Calculated properties

According to r2SCAN + SOC, NbVNi14 (P4/mmm) has a magnetic anisotropy constant K of 0.15 MJ/m³, a magnetic anisotropy energy (MAE) of 0.033 meV per magnetic atom, a magnetocrystalline anisotropy field μ₀H_A of 1.2 T, a hardness parameter κ of 1.37 and a theoretical (BH)_max of 20 kJ/m³.